Simulation summary

* amorphous Ta₂O₅ surface with an OH density of 4.7 nm⁻², reaction O-[C4H12NSi]* + Ru(EtCp)2 → O-Ru(EtCp)* + [C4H12NSi]EtCp (Ru(EtCp)2 = bis(ethylcyclopentadienyl)ruthenium) at a full inhibitor layer of bis(dimethylamino)dimethylsilane (bound by SiMe2(NMe2)2 + H* → SiC4H12N* + C2H7N; 3.1 per nm²), less one molecule per cell,, in-plane cell area 1.27 nm², pressure of the gas 10 Pa: transition-state theory on optB88-vdW//r2SCAN+rVV10 (remark: not checked against measurements; from a constrained structure, not a true saddle; one patch of a glass that a learned potential made; the final products' energy is unknown; the slab has a lower form; with estimated vibrations) log10 of the net rate per site in s⁻¹ at 150 °C, ignoring competing reactions -49.6, log10 of the net rate per site in s⁻¹ at 250 °C, ignoring competing reactions -40.6, log10 of the net rate per site in s⁻¹ at 350 °C, ignoring competing reactions -34.4
* amorphous Al₂O₃ surface with an OH density of 7.2 nm⁻², reaction WF6 → WF5* + F*, in-plane cell area 1.11 nm², pressure of the gas 10 Pa: transition-state theory on ωB97M-V//r2SCAN+rVV10 (remark: r2SCAN+rVV10 missed its lab check on sticking probabilities; a higher saddle may lie on the way; includes a surface proton's move; one patch of a glass that a learned potential made; other bonds change too; the product can fall back, so it assumes a further step that takes 1 s; the saddle may be that of another motion; the slab has a lower form) log10 of the net rate per site in s⁻¹ at 150 °C, ignoring competing reactions -2.4, log10 of the net rate per site in s⁻¹ at 250 °C, ignoring competing reactions -1.7, log10 of the net rate per site in s⁻¹ at 350 °C, ignoring competing reactions -1.3, log10 of the net rate per site in s⁻¹ at 450 °C, ignoring competing reactions -2.2
* amorphous HfO2 with 6.7 OH per nm², reaction O-H* + HfCp(NMe2)3 → O-Hf(C5H5)(NMe2)2* + HNMe2 (HfCp(NMe2)3 = (cyclopentadienyl)tris(dimethylamido)hafnium) at a full inhibitor layer of butanethiol (bound by BuSH + OH* → C4H9S* + H2O; 3.3 per nm²), 1.19 nm² cell, gas at 10 Pa: transition-state theory on optB88-vdW//r2SCAN+rVV10 (remark: not checked against measurements; one patch of a glass that a learned potential made; with estimated vibrations) log10 of the net rate per site in s⁻¹ at 150 °C, ignoring competing reactions -8.8, log10 of the net rate per site in s⁻¹ at 250 °C, ignoring competing reactions -7.8, log10 of the net rate per site in s⁻¹ at 350 °C, ignoring competing reactions -7.7
* clean (111) facet of Cu, reaction Ru(EtCp)2 → C14H17Ru* + H* (by C-H scission; Ru(EtCp)2 = bis(ethylcyclopentadienyl)ruthenium) at a full inhibitor layer of hexanethiol (bound by HexSH → C6H13S* + ½ H2; 6.1 per nm²), in-plane cell area 1.48 nm², pressure of the gas 10 Pa: transition-state theory on r2SCAN+rVV10 (remark: not checked against measurements; a surface atom is drawn up, over an unknown barrier; from a constrained structure, not a true saddle; the final products' energy is unknown; with estimated vibrations) log10 of the net rate per site in s⁻¹ at 150 °C, ignoring competing reactions -67.0, log10 of the net rate per site in s⁻¹ at 250 °C, ignoring competing reactions -54.3, log10 of the net rate per site in s⁻¹ at 350 °C, ignoring competing reactions -45.7
* bare W(110), reaction HfCl4 → HfCl3* + Cl* at a full inhibitor layer of ethanethiol (bound by EtSH → C2H5S* + ½ H2; 6.1 per nm²), less one molecule per cell,, 1.48 nm² cell, gas at 10 Pa: transition-state theory on rev-vdW-DF2//r2SCAN+rVV10 (remark: not checked against measurements; from a constrained structure, not a true saddle; the product can fall back, so it assumes a further step that takes 1 s; the top may be a constrained point on the way into the layer; with estimated vibrations) log10 of the net rate per site in s⁻¹ at 150 °C, ignoring competing reactions -1.5, log10 of the net rate per site in s⁻¹ at 250 °C, ignoring competing reactions -3.2, log10 of the net rate per site in s⁻¹ at 350 °C, ignoring competing reactions -4.9
* methylated amorphous SiO₂ with 2.8 Si-CH₃/nm² and 1.4 OH/nm² (model of SiOCH), reaction Mo(cht)(CO)3 → Mo(cht)(CO)2* + CO (Mo(cht)(CO)3 = tricarbonyl(cycloheptatriene)molybdenum), in-plane cell area 1.45 nm², pressure of the gas 10 Pa: transition-state theory on optB88-vdW//r2SCAN+rVV10 (remark: r2SCAN+rVV10 missed its lab check on sticking probabilities; one patch of a glass that a learned potential made; the slab may have a lower form; with estimated vibrations) log10 of the net rate per site in s⁻¹ at 150 °C, ignoring competing reactions -11.1, log10 of the net rate per site in s⁻¹ at 250 °C, ignoring competing reactions -9.3, log10 of the net rate per site in s⁻¹ at 350 °C, ignoring competing reactions -8.0, log10 of the net rate per site in s⁻¹ at 450 °C, ignoring competing reactions -7.0
* Cu₂O(100) with 5.6 bridging OH/nm² (model of native copper oxide), reaction O-H* + Ru(EtCp)(dmpd) → O-Ru(EtCp)* + Hdmpd (Ru(EtCp)(dmpd) = (2,4-dimethylpentadienyl)(ethylcyclopentadienyl)ruthenium), in-plane cell area 1.43 nm², pressure of the gas 10 Pa: transition-state theory on r2SCAN+rVV10 (remark: this method missed its lab check on sticking probabilities; crowded by its periodic images; the saddle may be that of another motion) log10 of the net rate per site in s⁻¹ at 150 °C, ignoring competing reactions -2.4, log10 of the net rate per site in s⁻¹ at 250 °C, ignoring competing reactions -2.3, log10 of the net rate per site in s⁻¹ at 350 °C, ignoring competing reactions -2.2, log10 of the net rate per site in s⁻¹ at 450 °C, ignoring competing reactions -2.1
* amorphous Si3N4 with 4.3 NH2 and 4.3 NH per nm², reaction Ru(PhEt)(Et-chd) → Ru(PhEt)* + Et-chd (Ru(PhEt)(Et-chd) = (1-ethyl-1,4-cyclohexadiene)(ethylbenzene)ruthenium) at a full inhibitor layer of acetylacetone (enol) (bound by Hacac + NH2* → C5H7O2* + NH3; 3.4 per nm²), 1.16 nm² cell, gas at 10 Pa: transition-state theory on r2SCAN+rVV10 (remark: not checked against measurements; crowded by its periodic images; from a constrained structure, not a true saddle; its edge-sharing tetrahedra may be unusually reactive; one patch of a glass that a learned potential made; the final products' energy is unknown; the slab has a lower form; with estimated vibrations) log10 of the net rate per site in s⁻¹ at 150 °C, ignoring competing reactions -56.8, log10 of the net rate per site in s⁻¹ at 250 °C, ignoring competing reactions -45.8, log10 of the net rate per site in s⁻¹ at 350 °C, ignoring competing reactions -38.3
* clean (100)-oriented TiN surface, reaction Ru(EtCp)(dmpd) → Ru(dmpd)* + EtCp* (Ru(EtCp)(dmpd) = (2,4-dimethylpentadienyl)(ethylcyclopentadienyl)ruthenium) at a full inhibitor layer of butanal (bound by butanal → C4H7O* + ½ H2; 5.6 per nm²), in-plane cell area 1.78 nm², pressure of the gas 10 Pa: transition-state theory on rev-vdW-DF2//r2SCAN+rVV10 (remark: not checked against measurements; a surface atom is drawn up, over an unknown barrier; from a constrained structure, not a true saddle; the final products' energy is unknown; with estimated vibrations) log10 of the net rate per site in s⁻¹ at 150 °C, ignoring competing reactions -79.4, log10 of the net rate per site in s⁻¹ at 250 °C, ignoring competing reactions -64.5, log10 of the net rate per site in s⁻¹ at 350 °C, ignoring competing reactions -54.3
* amorphous MoO₃ with 4.1 OH/nm² (model of the native oxide on Mo), reaction C6H6N* + H* → aniline at a full inhibitor layer of aniline (bound by aniline + OH* → C6H6N* + H2O; 2.7 per nm²), surface cell area 1.46 nm²: transition-state theory on rev-vdW-DF2//r2SCAN+rVV10 (remark: r2SCAN+rVV10 missed its lab check on layers' densities and losses; a structure isn't fully relaxed; from a constrained structure, not a true saddle; one patch of a glass that a learned potential made; the loss may only thin the layer; with estimated vibrations) log10 of the net rate per site in s⁻¹ at 150 °C, ignoring competing reactions 6.4, log10 of the net rate per site in s⁻¹ at 250 °C, ignoring competing reactions 7.8, log10 of the net rate per site in s⁻¹ at 350 °C, ignoring competing reactions 8.7, log10 of the net rate per site in s⁻¹ at 450 °C, ignoring competing reactions 9.4
* amorphous TiO2 with 4.1 OH per nm², reaction O-H* + MoO2Cl2 → O-MoO2Cl* + HCl, 1.46 nm² cell, gas at 10 Pa: transition-state theory on optB88-vdW//r2SCAN+rVV10 (remark: r2SCAN+rVV10 missed its lab check on sticking probabilities; a higher saddle may lie on the way; one patch of a glass that a learned potential made) log10 of the net rate per site in s⁻¹ at 150 °C, ignoring competing reactions 4.3, log10 of the net rate per site in s⁻¹ at 250 °C, ignoring competing reactions 4.2, log10 of the net rate per site in s⁻¹ at 350 °C, ignoring competing reactions 4.2, log10 of the net rate per site in s⁻¹ at 450 °C, ignoring competing reactions 4.0
* hydroxylated m-ZrO₂(-111) slab carrying 4.5 bridging OH per nm², reaction RuCp2 → Ru(C5H5)* + C5H5* (RuCp2 = bis(cyclopentadienyl)ruthenium), in-plane cell area 1.33 nm², pressure of the gas 10 Pa: transition-state theory on rev-vdW-DF2//r2SCAN+rVV10 (remark: this method missed its lab check on sticking probabilities; the product can fall back, so it assumes a further step that takes 1 s; the saddle may be that of another motion; with estimated vibrations) log10 of the net rate per site in s⁻¹ at 150 °C, ignoring competing reactions -21.3, log10 of the net rate per site in s⁻¹ at 250 °C, ignoring competing reactions -19.7, log10 of the net rate per site in s⁻¹ at 350 °C, ignoring competing reactions -18.5, log10 of the net rate per site in s⁻¹ at 450 °C, ignoring competing reactions -17.7
* bare Ru(0001), reaction [C4H7O]* + Ru(chd)(CO)3 → [C4H7O]Ru(chd)(CO)2* + CO (Ru(chd)(CO)3 = tricarbonyl(1,3-cyclohexadiene)ruthenium) at a full inhibitor layer of butanal (bound by butanal → C4H7O* + ½ H2; 3.8 per nm²), less one molecule per cell,, 1.57 nm² cell, gas at 10 Pa: transition-state theory on optB88-vdW//r2SCAN+rVV10 (remark: not checked against measurements; a spectator ligand has slipped on or left its metal; from a constrained structure, not a true saddle; the top may be a constrained point on the way into the layer; with estimated vibrations) log10 of the net rate per site in s⁻¹ at 150 °C, ignoring competing reactions -3.0, log10 of the net rate per site in s⁻¹ at 250 °C, ignoring competing reactions -2.8, log10 of the net rate per site in s⁻¹ at 350 °C, ignoring competing reactions -2.7
* bare Mo(110), reaction Hhfac → C5HF6O2* + H* (by C-H scission; Hhfac = hexafluoroacetylacetone (enol)), 1.12 nm² cell, gas at 10 Pa: transition-state theory on r2SCAN+rVV10 (remark: this method missed its lab check on sticking probabilities; assumes that the H is carried off) log10 of the net rate per site in s⁻¹ at 150 °C, ignoring competing reactions 4.2, log10 of the net rate per site in s⁻¹ at 250 °C, ignoring competing reactions 4.2, log10 of the net rate per site in s⁻¹ at 350 °C, ignoring competing reactions 4.2, log10 of the net rate per site in s⁻¹ at 450 °C, ignoring competing reactions 4.1
* wurtzite CoO(0001) with 5.7 bridging OH per nm² (a model of cobalt's native oxide), reaction MoOF4 → MoOF3* + F*, 1.40 nm² cell, gas at 10 Pa: transition-state theory on HSE06-D3(BJ)//r2SCAN+rVV10 (remark: r2SCAN+rVV10 missed its lab check on sticking probabilities; a higher saddle may lie on the way; includes a rearrangement of the surface; other bonds change too; the product can fall back, so it assumes a further step that takes 1 s) log10 of the net rate per site in s⁻¹ at 150 °C, ignoring competing reactions -3.7, log10 of the net rate per site in s⁻¹ at 250 °C, ignoring competing reactions -2.9, log10 of the net rate per site in s⁻¹ at 350 °C, ignoring competing reactions -2.3, log10 of the net rate per site in s⁻¹ at 450 °C, ignoring competing reactions -1.9
* amorphous InGaZnO₄ surface with an OH density of 6.9 nm⁻², reaction Ru(tmm)(CO)3 → Ru(tmm)(CO)2* + CO (Ru(tmm)(CO)3 = tricarbonyl(trimethylenemethane)ruthenium), in-plane cell area 1.16 nm², pressure of the gas 10 Pa: transition-state theory on r2SCAN+rVV10 (remark: this method missed its lab check on sticking probabilities; one patch of a glass that a learned potential made; the slab has a lower form; with estimated vibrations) log10 of the net rate per site in s⁻¹ at 150 °C, ignoring competing reactions -9.3, log10 of the net rate per site in s⁻¹ at 250 °C, ignoring competing reactions -7.6, log10 of the net rate per site in s⁻¹ at 350 °C, ignoring competing reactions -6.5, log10 of the net rate per site in s⁻¹ at 450 °C, ignoring competing reactions -5.6
* clean (0001) facet of Co, reaction C6H17N2Si* + H2O → SiMe2(NMe2)2 + OH* at a full inhibitor layer of bis(dimethylamino)dimethylsilane (bound by SiMe2(NMe2)2 → SiC6H17N2* + ½ H2; 0.7 per nm²), in-plane cell area 1.47 nm², pressure of the gas 10 Pa: transition-state theory on optB88-vdW//r2SCAN+rVV10 (remark: r2SCAN+rVV10 missed its lab check on layers' densities and losses) log10 of the net rate per site in s⁻¹ at 150 °C, ignoring competing reactions -5.8, log10 of the net rate per site in s⁻¹ at 250 °C, ignoring competing reactions -4.5, log10 of the net rate per site in s⁻¹ at 350 °C, ignoring competing reactions -3.7, log10 of the net rate per site in s⁻¹ at 450 °C, ignoring competing reactions -3.0
* bare NiSi(010), in the setting Pnma, whose b is the shortest axis, reaction MoOCl4 → MoOCl3* + Cl*, 1.13 nm² cell, gas at 10 Pa: transition-state theory on rev-vdW-DF2//r2SCAN+rVV10 (remark: this method missed its lab check on sticking probabilities; a structure isn't fully relaxed; the path was followed in a higher electronic state; the product can fall back, so it assumes a further step that takes 1 s; the slab has a lower form) log10 of the net rate per site in s⁻¹ at 150 °C, ignoring competing reactions 4.2, log10 of the net rate per site in s⁻¹ at 250 °C, ignoring competing reactions 4.0, log10 of the net rate per site in s⁻¹ at 350 °C, ignoring competing reactions 3.6, log10 of the net rate per site in s⁻¹ at 450 °C, ignoring competing reactions 3.2
* Si(100)-(2×1), with one H on each dimer atom, reaction Si-H* + Ru(dmbd)(CO)3 → Si-Ru(CO)3(dmbd·H)* (Ru(dmbd)(CO)3 = tricarbonyl(2,3-dimethylbutadiene)ruthenium), 1.18 nm² cell, gas at 10 Pa: transition-state theory on ωB97M-V//r2SCAN+rVV10 (remark: r2SCAN+rVV10 missed its lab check on sticking probabilities; the product can fall back, so it assumes a further step that takes 1 s; the saddle may be that of another motion) log10 of the net rate per site in s⁻¹ at 150 °C, ignoring competing reactions -13.0, log10 of the net rate per site in s⁻¹ at 250 °C, ignoring competing reactions -11.1, log10 of the net rate per site in s⁻¹ at 350 °C, ignoring competing reactions -11.2, log10 of the net rate per site in s⁻¹ at 450 °C, ignoring competing reactions -11.5
* bare C54-TiSi2(001), reaction Hf(NEtMe)4 → C12H31HfN4* + H* (by C-H scission, with further changes of bonds; Hf(NEtMe)4 = tetrakis(ethylmethylamido)hafnium), 1.57 nm² cell, gas at 10 Pa: transition-state theory on rev-vdW-DF2//r2SCAN+rVV10 (remark: this method missed its lab check on sticking probabilities; assumes that the H is carried off; includes a rearrangement of the surface; other bonds change too; the slab has a lower form) log10 of the net rate per site in s⁻¹ at 150 °C, ignoring competing reactions 0.7, log10 of the net rate per site in s⁻¹ at 250 °C, ignoring competing reactions 2.8, log10 of the net rate per site in s⁻¹ at 350 °C, ignoring competing reactions 3.8, log10 of the net rate per site in s⁻¹ at 450 °C, ignoring competing reactions 4.0